Computed values

Within RPBE//r²SCAN+rVV10, the reaction Hf* + 4 F* + 3 CH3SH(g) → Hf vacancy + HfF(SCH3)3(g) + 3 HF(g) at a top Hf atom (originally bonded to 6 F; already out on the surface, 6.3 Å from its lattice site) on m-HfO<sub>2</sub>(-111) fluorinated to 18.3 F per nm² (rebuilt surface geometry, in-plane cell area 1.31 nm²) (remark: r2SCAN+rVV10 missed its lab check on which materials etch; the surface has many rebuilt forms, and lower ones may exist; the surface is metastable, as it has a lower form) is found to have an overall reaction energy per atom removed of 3.87 eV.
Within r²SCAN, an ordered alloy with Al substituting for 1 of 16 Cu atoms in Cu in Fm-3m, no. 225 (neutral Cu<sub>15</sub>Al cell of space group Im-3m, uniaxial tension along [110], other stress components relaxed) is found to have a strain energy (at 8.1% tensile strain) of 20.4 meV/atom, a strain energy (at 8.8% tensile strain) of 22.4 meV/atom and a strain energy (at 10% tensile strain) of 26.0 meV/atom.
Within HSE06 (relaxed in HSE06), amorphous indium gallium tin oxide (In:Ga:Sn = 4:1:1 in atomic ratio) with interstitial hydrogen (N = 155 atoms, sample 5, E<sub>F</sub> − E<sub>CBM</sub> = 0, with respect to ½H<sub>2</sub>) (remark: a learned potential made the glass; the activation energy is too high, to judge by measurements on In-Ga-Zn oxides) is found to have a lowest formation energy plus long-range migration barrier (charge +1) of -0.16 eV.
Within ωB97X-D3(BJ), the reactant complex of the gas-phase protolysis SiF4 + (CH3)3CNH2 → SiF3NHC(CH3)3 + HF (singlet) is found to have an entropy at 298 K and 1 bar relative to the separated reactants of -159.5 J/(mol K) and a total Hirshfeld charge on the first reactant's atoms of -0.31 e.
the gas-phase protolysis Rh(OH)2F4 + H2O → Rh(OH)3F3 + HF was studied in r²SCAN-D4//ωB97X-D3(BJ) (remark: the same calculation in ωB97M-V missed its lab check on activation energies), where its activation enthalpy at 298 K (from separated reactants, quartet path) equals 82.8 kJ/mol.
An O atom (bonded to 1 In, 1 Ga and 1 Zn at 1.84 to 2.20 Å) (the higher in coupling of 2 such) in amorphous InGaZnO4 (cooled at 3 K/ps) (defect-free, quenched sample 6) was studied in HSE06 on r²SCAN geometries (remark: such values missed their lab check; a learned potential made the glass), where its quadrupole coupling C_Q of ¹⁷O equals 5.57 MHz.
Within RPBE on r²SCAN geometries, vacancy-assisted Ge migration in tetragonal TaTiN<sub>2</sub> in I4<sub>1</sub>/amd, no. 141 (atomically ordered alloy, impurity substituting for nitrogen and paired with a vacant nitrogen site) (remark: not checked against measurements; activation energies built on it missed their lab check) is found to have a migration barrier (within the (001) plane) of 2.53 eV, a upper bound on the migration barrier (in all three dimensions) of 2.53 eV and a top of the highest hop in which the guest moves (above the lowest guest-vacancy pair) of 2.59 eV.
Within r²SCAN, an O atom (bonded to 4 In; 2.47 Å from the defect) at interstitial H (charge -1; as H on metal; nearest metals Ga at 1.6 Å, In at 2.8 Å, In at 3.1 Å, In at 3.3 Å and Ga at 3.3 Å) in amorphous InGaZnO_x (In/Ga/Zn molar ratio 4/1/1) (remark: such values missed their lab check; a learned potential made the glass; usually not the lowest form at this charge) is found to have a quadrupole coupling C_Q of ¹⁷O of 3.04 MHz and a field-gradient asymmetry η of 0.32.
silicon-germanium bond oxidation by an aqueous etchant of H<sub>2</sub>O<sub>2</sub> plus NH<sub>3</sub> in the Si(GeH<sub>3</sub>)<sub>3</sub>-GeH<sub>3</sub> cluster used to model SiGe (microsolvated by 3 additional waters, 1 M etchant with its components preassociated, oxidation via a stepwise route) was studied in ωB97M-V/SMD//B3LYP-D4 (remark: this method missed its lab check; ωB97M-V's barriers for Ge and SiGe are far above those from measured etch rates), where its gas-phase electronic part of the Gibbs energy barrier at 25 °C equals 43.2 kJ/mol, its continuum solvation part of the Gibbs energy barrier at 25 °C equals -3.1 kJ/mol, its zero-point part of the Gibbs energy barrier at 25 °C equals 1.9 kJ/mol, its thermal enthalpy part of the Gibbs energy barrier at 25 °C equals 1.5 kJ/mol and its entropic (-TΔS) part of the Gibbs energy barrier at 25 °C equals 55.8 kJ/mol.
Within r²SCAN-D4//ωB97X-D3(BJ), the gas-phase reaction RuCp2 + Si(NH2)(OSiH3)3 → Ru(NH2)Cp + Si(OSiH3)3(cyclo[CHCHCHCHCH]) (second reactant: a molecular model of an amino group on oxide; surface modeled: silicon oxynitride) (remark: not checked against measurements; another of the model's groups binds in the highest saddle, which may lie too low) is found to have a transition-state enthalpy at 298 K (relative to the separated reactants, singlet path, step 1 of 2) of 205.1 kJ/mol.
A Ga atom (bonded to 3 O; to 4 O without the defect; 1.84 Å from the defect) at an O vacancy (charge 0; the missing O was bonded to 2 Ga and 1 Zn; nearest metals Zn at 1.5 Å, Ga at 1.6 Å, Ga at 1.8 Å, Ga at 3.1 Å and Ga at 3.3 Å) in amorphous oxide of Ga and Zn in the atomic ratio 2:1 was studied in r²SCAN (remark: such values missed their lab check; a learned potential made the glass), where its quadrupole coupling C_Q of ⁷¹Ga equals 21.9 MHz and its field-gradient asymmetry η equals 0.74.
Within rev-vdW-DF2//r²SCAN+rVV10, the ligand transfer O* + COCl2 → O-COCl* + Cl*, which hands Cl to a top Al atom (originally bonded to 3 O) on bare amorphous Al2O3 (1.11 nm² cell) (remark: not checked against measurements; one patch of a glass that a learned potential made; the ligand ends on another atom) is found to have a reaction energy (from the separated reactants to the product) of -2.03 eV.
Within r²SCAN+rVV10, the reaction Si-Si + H2 → Si-H + H-Si of one molecule with one Si-Si bond in amorphous silicon nitride with excess silicon and 13 at.% incorporated H (SiN:H, simulated as Si<sub>52</sub>N<sub>56</sub>H<sub>16</sub>) (at one 2.26 Å bond picked for a low transition state, with the attacked Si bonded to 3 N and 1 Si, and the leaving Si to 3 N and 1 Si at angles of 96°, 109° and 122° to the bond, at the transition state) (remark: the glass is a bond-switching model; a higher saddle may lie on the way) is found to have an imaginary wavenumber with the rest of the glass held still of 1320 cm-1, a distance from the attacked Si to the leaving Si of 2.76 Å, a distance from the attacked Si to the molecule's attacking H of 1.49 Å, a distance from the molecule's attacking H to the transferred H of 3.04 Å and a distance from the leaving Si to the transferred H of 1.93 Å.
Within PBEsol, the Sc<sub>Ga</sub>–Va<sub>Ga</sub> pair in GaAs (lowest-energy structure on the migration pathway) (remark: a rival form or path lies close; the same calculation in r2SCAN missed its lab check) is found to have a lowest principal value of the elastic dipole (positive if it expands the crystal) (charge -3, Fermi level at the valence band top) of -5.0 eV, a middle principal value of the elastic dipole (positive if it expands the crystal) (charge -3, Fermi level at the valence band top) of -3.8 eV and a highest principal value of the elastic dipole (positive if it expands the crystal) (charge -3, Fermi level at the valence band top) of -3.4 eV.
Within optB86b-vdW on r²SCAN geometries, the Sc<sub>Os</sub> defect in hexagonal Os in P6<sub>3</sub>/mmc, no. 194 (remark: not checked against measurements) is found to have a solution energy (against bulk Sc) of -0.19 eV.
Within r²SCAN+rVV10, C<sub>2</sub>H<sub>6</sub> on bare θ-phase TaN(0001) terminating in Ta (molecular adsorption, coverage 1.12 nm⁻²) (remark: the surface is metastable, as it has a lower form) is found to have a deformation energy of the surface of 0.06 eV, a deformation energy of the adsorbate of 0.04 eV, an interaction energy of the deformed adsorbate and surface of -0.38 eV and a nonlocal dispersion term of the adsorption energy of -0.24 eV.
An N atom (in C8H24N4Ta; bonded to 2 C and Ta; one of 4 alike) of the adsorbed product of the step O-H* + Ta(NMe2)5 → O-Ta(NMe2)4* + HNMe2 on hydroxylated wurtzite ZnO(10-10) slab with surface densities of 3.0 terminal OH, 3.0 bridging OH and 3.0 H<sub>2</sub>O per nm² (surface coverage 0.75 nm⁻²) was studied in HSE06 ΔSCF on r²SCAN+rVV10 geometries (remark: its lab check passed, but had no case like this; the product may have lower forms), where its core-level N 1s binding energy (from the vacuum level of the adsorbate-free surface, calibrated to one measured line) equals 402.31 eV.
Within HSE06 on r²SCAN geometries, a Ga atom (bonded to 5 O; to 4 O without the defect; 2.67 Å from the defect) at interstitial H (charge +1; as a hydroxyl; nearest metals Ga at 2.4 Å, Zn at 2.4 Å, Ga at 2.7 Å, Ga at 2.7 Å and Zn at 2.9 Å) in amorphous oxide of Ga and Zn in the atomic ratio 1:1 (remark: such values missed their lab check; a learned potential made the glass; includes a lasting rearrangement of the glass) is found to have a quadrupole coupling C_Q of ⁷¹Ga of 20.7 MHz.
Within r²SCAN+rVV10, the reaction NH3 → NH2* + H* (dissociative adsorption) on bare α-quartz SiO2(0001), closed by siloxane bridges (1.44 nm² cell) (remark: one edge is a state of the slab's back) is found to have a theoretical gap of the thin slab with its surface states (before the step) of 6.52 eV.
Within rev-vdW-DF2, Rh in place of one Si atom 3.1 Å below the Si-terminated PtSi(011) surface (axes b < a < c) is found to have a height of Rh above the clean surface's top atoms of -2.74 Å, a displacement of Rh from the lattice site of 0.42 Å, a distance from Rh to the nearest Si of 2.38 Å, a distance from Rh to the nearest Pt of 2.68 Å, a Bader charge of Rh of -0.36 e and a largest displacement of a host atom of 0.69 Å.
Within r²SCAN+rVV10, the etch step (*Si)(*SiH)2Si• + HBr(g) → (*Si)(*SiH)2SiBr + H(g) (the dangling bond taking Br from HBr) on (110) surface of silicon with every outermost atom terminated by a single hydrogen atom (A<sub>cell</sub> = 1.25 nm²) is found to have a change in the cell's outward dipole (after the step, with any gaseous product gone, from the surface before the step) of -0.11 e Å.
Within G0W0@ωB97X-D3(BJ)//ωB97X-D3(BJ), gaseous GeCl3(OPh) (name: trichloro(phenoxy)germane) is found to have a binding energy of occupied level 19 (counted from the highest, with levels of like energy grouped) of 18.6 eV.
Within HSE06-D3(BJ) on r²SCAN+rVV10 geometries, a bilayer of H-WSTe (S-W-Te from the bottom) in AbA CbC stacking (atomic planes listed from the bottom, A/B/C for anions and a/b/c for cations) (remark: not checked against measurements) is found to have an electrostatic potential step (vacuum above minus below) of 2840.3 mV.
The N<sub>O</sub>–Nb<sub>Hf</sub> pair in baddeleyite-type HfO<sub>2</sub> (charge +1, spin 1/2, on the O site with 3 Hf at a mean 2.08 Å, about C1 symmetry, nucleus: O with 3 Hf at 2.04 to 2.13 Å, 2.79 Å from the atom with the most spin) was studied in DD-PBE0 on HSE06 geometries (remark: this charge is never the stable one), where its isotropic ¹⁷O hyperfine coupling a equals -6.06 MHz, its axial ¹⁷O hyperfine coupling b (A∥ = a + 2b) equals -4.21 MHz and its net spin on the atom (in its Voronoi cell) equals 0.024 electrons.
Within LAK with a full core hole on r²SCAN geometries, an O atom (neighbours Ga at 1.83 Å (which has 4 O), Ga at 1.87 Å (4 O), Ga at 1.99 Å (5 O)) in amorphous oxide of Ga and Zn in the atomic ratio 5:1 (melt-quench model no. 4, without defects, 1 eV smearing, energy calibration from the experimental ZnO peak position) (remark: such values missed their lab check; a learned potential made the glass) is found to have an onset of the O K-edge absorption (where the cross-section reaches 0.25 Mb) of 532.58 eV, a centroid of the O K-edge absorption (over 528 to 548 eV) of 538.92 eV, a peak energy of the O K-edge absorption (1st of 5 peaks) of 534.4 eV, a peak energy of the O K-edge absorption (2nd of 5 peaks) of 536.0 eV, a peak energy of the O K-edge absorption (3rd of 5 peaks) of 539.1 eV and a peak energy of the O K-edge absorption (4th of 5 peaks) of 540.4 eV.
A Si atom (bonded to 4 N at 1.71 to 1.87 Å; 1.9 Å from the defect's centre; 1.2 Å into the amorphous Si3N4 from the interface at the N face (000-1) of Al0.25Ga0.75N) at an N dangling bond (backed by two Ga and one Al) (charge -1; 0.7 Å into the Al0.25Ga0.75N from the interface at the N face (000-1) of Al0.25Ga0.75N) in a stack of Si3N4 on the polar faces of Al0.25Ga0.75N was studied in r²SCAN ΔSCF on HSE06 geometries (remark: atoms' shifts narrowly missed their lab check; one small model of the interface; the defect has rebonded away from its first site; the frozen core made Si's shifts 12% too large in test molecules), where its core-level Si 2p binding-energy shift (relative to the same atom without the defect) equals -0.45 eV.
Within BEEF-vdW on rev-vdW-DF2 geometries, an ordered monolayer of the sulfonic acid C12H26O3S (R-SO3H → RSO3* + H*, R = dodecyl, H* on a surface anion) on clean GaN(10-10) surface (coverage 4.06 molecules nm⁻², 2 per surface cell) (remark: not checked against measurements) is found to have a reaction energy per molecule (from the uncoated surface and the gas, negative if favourable) of -3.86 eV.
Within HSE06 on r²SCAN geometries, an O atom (bonded to 4 Zn; to 1 Ga and 3 Zn without the defect; 2.18 Å from the defect) at an O vacancy holding two H (charge +2; as one H on metal and a hydroxyl; the missing O was bonded to 2 Ga and 2 Zn; nearest metals Zn at 1.5 Å, Ga at 1.9 Å, Zn at 2.2 Å, Ga at 2.3 Å and Ga at 3.3 Å) in amorphous InGaZnO_x (In/Ga/Zn molar ratio 1/3/2) (remark: such values missed their lab check; a learned potential made the glass; the sign means little, as η is near 1) is found to have a quadrupole coupling C_Q of ¹⁷O of -4.00 MHz.
The Co<sub>Au</sub> defect in cubic Al<sub>2</sub>Au in Fm-3m, no. 225 was studied in optB86b-vdW on r²SCAN geometries (remark: not checked against measurements), where its solution energy (against bulk Co and bulk Au) equals 0.10 eV.
The etch step *GaCl2 + HCl(g) → *GaCl2-Cl + H (on 1 As), where Cl is shared with Ga (HCl splitting its H-Cl bond; once the site has reacted with 2 HCl) on bare In0.5Ga0.5As(110) (1.46 nm² cell) was studied in r²SCAN+rVV10 (remark: the alloy is an ordered stand-in; the molecule first splits at other atoms; the reference surface relaxed to a lower form; the saddle covers only a later part of the step; the site starts with other ligands than the equation's; so low a frequency is only rough), where its lower bound on the transition state's imaginary frequency equals 77 cm-1.
C<sub>2</sub>H<sub>5</sub> adsorbed on the Ir(100) surface was studied in RPBE//rev-vdW-DF2 (remark: the same calculation in rev-vdW-DF2 missed its lab check), where its formation energy (against CH4(g) and H2(g)) equals 1.41 eV.
Within r²SCAN with half a core hole, an O atom (neighbours Zn at 1.96 Å (which has 4 O), In at 2.02 Å (5 O), In at 2.08 Å (5 O)) in amorphous InGaZnO_x (In/Ga/Zn molar ratio 4/2/3) (melt-quench model no. 5, without defects, 1 eV smearing, energy calibration from the experimental ZnO peak position) (remark: not checked against measurements; a learned potential made the glass) is found to have a peak cross-section of the O K-edge absorption (1st of 3 peaks) of 0.82 Mb, a peak cross-section of the O K-edge absorption (2nd of 3 peaks) of 0.90 Mb and a peak cross-section of the O K-edge absorption (3rd of 3 peaks) of 0.78 Mb.